Computed values

With r2SCAN shifted to the HSE06 gap + SOC, we obtain for LiBi2TaS6 (R3) a long-wavelength refractive index of 3.33, an electronic contribution to the dielectric constant of 11.1, a 589 nm refractive index of 4.37, a long-wavelength birefringence of 0.308, an optical anisotropy Δn (589 nm) of 0.575 and a photon energy hν at the 1 per micron onset of direct absorption of 1.61 eV.